First-principles data

We ran an independent-particle absorption spectrum (r2SCAN, shifted to HSE06's gap) on orthorhombic Ca2SnO4 (#55) (gap: HSE06, wavelength: 589, thickness: 500) and found that its Abbe number is 40.8. When cubic BiPtS (#198) is calculated with r2SCAN, for the best-conducting or the mean polarisation (remark: above a zero of ε1 at 0.33 eV that is too damped to count), the energy of the lowest plasmon for the best-conducting or the mean polarisation is 18.99 eV. When trigonal ThBe2H2 (#164) is calculated with r2SCAN, the formation energy is -0.3 eV/atom. We ran r2SCAN+rVV10 on tetragonal MgInGaS4 (#82) and found that its formation energy is -1.0 eV/atom. We ran r2SCAN+rVV10 on rhombohedral K2Sr2N (#166) and found that its density is 2.16 g/cm³, its cohesive energy is 2.46 eV/atom and its states at Fermi level is 0.457 per eV per atom. When tetragonal Li5Hg2Bi5 (#99) (wavelength: 633, thickness: 10) is calculated with PBE, from the optical spectrum, the plasma energy of the free electrons is 6.35 eV. When Na5SrSnSb (R3m) is calculated with r2SCAN, the volume is 29 Å³/atom. We ran r2SCAN on monoclinic ZrS3 (#11) (remark: without LO-TO splitting) and found that its highest zone-center phonon frequency is 541 cm-1. As measured, it has a highest zone-centre phonon of 527 cm⁻¹ (298 K, Ag mode, Raman). We ran r2SCAN+rVV10 on rhombohedral Sr3Mg5Hg6Te2 (#166) and found that its spin polarisation of the current, negative for the minority spin is 0.0 %, its root-mean-square Fermi velocity is 7.99 10⁵ m/s, its resistivity times mean free path is 29.6 10⁻¹⁶ Ω m², its resistivity times mean free path, along the best axis is 19.8 10⁻¹⁶ Ω m², its highest plasma frequency of any direction is 4.57 eV and its difference between the highest and the lowest plasma frequency is 4.14 eV. We ran r2SCAN, of the electrons alone, at long wavelengths on orthorhombic Ca2CdP2 (#36) and found that its birefringence is 0.063 and its refractive index is 2.891. When KVOF4 (P21/c) is calculated with HSE06, the calculated least direct gap is 5.39 eV. When cubic RbTaO3 is calculated with r2SCAN, the electronic permittivity is 5.16, the lowest optical vibration at Γ is -135 cm⁻¹ and the highest vibration at Γ, with the longitudinal shift is 731 cm⁻¹. When Na2BeI4 (P21) is calculated with r2SCAN+rVV10, the calculated band gap is 4.1 eV. We ran HSE06 on triclinic Ba2B3S6Br (#2) (remark: without LO-TO splitting) and found that its highest zone-center phonon frequency is 966 cm-1. We ran PBEsol, from the optical spectrum on hexagonal MgCuIn (#194) (wavelength: 250, thickness: 10) and found that its plasma energy of the free electrons is 7.36 eV. We ran HSE06 on tetragonal TcAlSi (#129) and found that its calculated least direct gap is 1.65 eV.